Calculated properties

- intermetallic CoSn2 (C2/m, No. 12): r²SCAN magnetic moment per atom 0.2 μB/atom